Q: What does r2SCAN with spin–orbit coupling give for Re₃N in P6̄m2, hexagonal (remark: not checked against measurements)?
A: The ħ²ω_p² (Drude, E ∥ a) is 31.4 eV² and the cc component of the squared intraband plasma frequency, (ħω_p,cc)² is 47.9 eV².